Computed values

H3C-Si(O)-O-Si-Cl dimer configuration at ε = +1%
functional: PBE
strain plus steric repulsion energy: 0.67 eV per dimer
ionisation potential: 4.75 eV